When MoTa2Nb4 in C2/m is calculated with r2SCAN, the avg. NN distance at the Mo site (14 neighbors) is 3.011 angstrom.